DFT results

SrCl₂(110) deposited on hexagonal CdSe(112̄0), coincidence cell 4
functional: r²SCAN+rVV10 with HSE06 band edges
barrier height for holes going from the film to the substrate: -2.03 eV
barrier height for electrons going from the substrate to the film: 3.16 eV

GaSb(110) deposited on K₃Bi(0001), coincidence cell 2
functional: r²SCAN+rVV10 with HSE06 band edges
barrier height for holes going from the film to the substrate: -0.537 eV
barrier height for electrons going from the substrate to the film: -0.0927 eV